Calculated properties

LiScF4 [I41/a] / diffusion Monte Carlo on cohesion (with LDA's fixed nodes, against r2SCAN) / DMC correction to the cohesive energy: 0.02 eV/atom
Sr$_{2}$NCl [R$\bar{3}$m, #166] / diffusion Monte Carlo on cohesion (with LDA's fixed nodes, against r2SCAN) / DMC correction to the cohesive energy: -0.04 eV/atom
SiC$_{4}$H$_{8}$Br$_{4}$ [P$\bar{4}$2$_{1}$c, #114] / diffusion Monte Carlo on cohesion (with LDA's fixed nodes, against r2SCAN) / DMC correction to the cohesive energy: 0.04 eV/atom
ScAlTe$_{3}$ [Ama2, #40] / diffusion Monte Carlo on cohesion (with LDA's fixed nodes, against r2SCAN+rVV10) / DMC correction to the cohesive energy: -0.13 eV/atom
Ba$_{3}$Sr$_{4}$O$_{7}$ [Immm, #71] / diffusion Monte Carlo on cohesion (with LDA's fixed nodes, against r2SCAN) / DMC correction to the cohesive energy: -0.05 eV/atom
PdF2-type MgF$_{2}$ / diffusion Monte Carlo on cohesion (with LDA's fixed nodes, against r2SCAN) / DMC correction to the cohesive energy: -0.04 eV/atom
alpha-TeO$_{2}$ [P4$_{1}$2$_{1}$2, #92] / diffusion Monte Carlo on cohesion (with LDA's fixed nodes, against r2SCAN) / DMC correction to the cohesive energy: -0.18 eV/atom
MgB4 [Pnma] / diffusion Monte Carlo on cohesion (with LDA's fixed nodes, against r2SCAN) / DMC correction to the cohesive energy: -0.22 eV/atom